First-principles data

Formula, Case, Method, Remark, Result
Hf-site In near the a-HfO2/a-InGa3Zn2O8 interface, "6-coordinated site (all O) in amorphous HfO2, 0.6 Å away from interface 2", r²SCAN, one site in one model; a metastable level in HSE06; includes a wider rearrangement of the stack; involves a charge at which the stack's own anions bond to each other; not converged with the cell's size; the same calculation in HSE06 missed its lab check, thermodynamic transition level ε(+1/0) relative to the valence band maximum of amorphous InGa3Zn2O8 1.01 eV
substitutional carbon (C_O) with additional hydrogen near the a-Al2O3/a-InGa3Zn2O8 heterointerface, 1.8 angstroms inside the InGa3Zn2O8 (amorphous) from interface 1, TASK, one site in one model; one charge is only metastable; the glass itself may hold the carrier; the passivant doesn't stay bonded at the defect; includes a wider rearrangement of the stack; an unsure charge correction; its depth differs with its charge; the same calculation in HSE06 missed its lab check, thermodynamic transition level ε(+5/+4) relative to the valence band maximum of amorphous InGa3Zn2O8 3.38 eV